DFT results

crystal  case  theory  remark  stable charge state q for any EF in the a-In2O3 gap [e]
H interstitial near the amorphous HfO2/amorphous In2O3 interface  on the a-HfO2 side, 0.5 Å from interface 2, bonds: 1 O at charge +1, 2 In at charge -1  HSE  one site in one model; shallow levels aren't counted; its depth differs with its charge  1